Rh<sub>3</sub>RuMo<sub>2</sub>Si<sub>2</sub> (I4mm, no. 107)
functional: MS-PBEl
electronic DOS in a window of about ±0.4 eV centered on the Fermi energy: 0.470 states/eV per atom

Ta3IrNi2 (P4/mmm)
functional: SOGGA
electronic DOS in a window of about ±0.4 eV centered on the Fermi energy: 0.893 states/eV per atom